Computed values

With PBEsol ΔSCF on r2SCAN+rVV10 geometries, we obtain for a surface Pd atom (bonded to 9 Pd, and to C and Mo of the adsorbate; level with the adsorbate-free surface's top heavy atom; one of 2 alike) beside reacted Mo(CO)6 (split into C5MoO5 (on Pd) and CO (on Pd)) on adsorbate-free Pd(111) (coverage 0.95 per nm²) (remark: its lab check passed, but had no case like this; other products may be lower) a Pd 3d5/2 binding energy (referenced to the Fermi level, calibrated to one measured line) of 335.55 eV and a Pd 3d5/2 BE shift from the substrate signal of 0.46 eV.